DFT results

* ordered Ta0.5Nb0.5MoS4 in Pmm2: HSE12 density of states within about 0.4 eV of the Fermi level 0.258 states/eV per atom
* Mn2BaAs2O in P4/mmm: DFT (r2SCAN) density of states within about 0.4 eV of the Fermi level 0.381 states/eV per atom, largest spin moment on one atom 3.758 μB
* PdPt6CaSr2B2 in C2/m, silver substituting for platinum, site fraction 1/18: hybrid DFT (HSE06) density of states within about 0.4 eV of the Fermi level 0.194 states/eV per atom
* HfZr5GaBi2 in Amm2: DFT (LDA) density of states within about 0.4 eV of the Fermi level 0.501 states/eV per atom
* Sn3TiS6Te2 in P3m1, phosphorus substituting for sulfur (site 3 of 6), site fraction 1/24: r2SCAN+D3(BJ) density of states within about 0.4 eV of the Fermi level 0.191 states/eV per atom
* InBaO3 in Pm-3m: DFT (r2SCAN) density of states within about 0.4 eV of the Fermi level 0.880 states/eV per atom
* Bi2Zn2Ba in I4/mmm, phosphorus substituting for bismuth, dopant: P, 25%: DFT (PBEsol) (remark: doubtful) density of states within about 0.4 eV of the Fermi level 0.285 states/eV per atom
* InZr3Hf3 in P6_3/m, neutral hafnium-on-indium antisite defect, 28-atom supercell: MS-PBEl density of states within about 0.4 eV of the Fermi level 1.002 states/eV per atom
* PtFeRuNb in Pmmm, neutral ruthenium vacancy, 32-atom supercell: r2SCAN+rVV10 density of states within about 0.4 eV of the Fermi level 0.579 states/eV per atom, spin polarisation near the Fermi level -48.38 %, net spin moment of the cell 20.22 μB, largest spin moment on one atom 2.934 μB
* LaYBC2 in I4mm: SCAN+rVV10 density of states within about 0.4 eV of the Fermi level 0.282 states/eV per atom
* Cr4Al5 in I4/mmm: DFT (PBEsol) density of states within about 0.4 eV of the Fermi level 0.981 states/eV per atom, spin polarisation near the Fermi level -5.96 %, highest zone-centre vibration of the computed cell 392.8 cm⁻¹, largest spin moment on one atom 0.630 μB
* SnPt9Mg2 in P4/mmm: DFT (r2SCAN) density of states within about 0.4 eV of the Fermi level 0.655 states/eV per atom
* Cu3Si2 in R-3m, neutral silicon vacancy, 35-atom supercell: hybrid DFT (HSE06) density of states within about 0.4 eV of the Fermi level 0.245 states/eV per atom
* YZnIn2 in P4/mmm, Sc substituting for Y, 1 in 8: SG4 density of states within about 0.4 eV of the Fermi level 0.379 states/eV per atom
* NiCo2Ru in P3m1, neutral ruthenium-on-cobalt antisite defect (next to 9 Co and 3 Ni), 36-atom supercell: DFT (PBEsol) density of states within about 0.4 eV of the Fermi level 1.267 states/eV per atom, spin polarisation near the Fermi level -13.65 %, largest spin moment on one atom 1.720 μB
* HfZrAg2 in Cmm2: AM05 density of states within about 0.4 eV of the Fermi level 0.539 states/eV per atom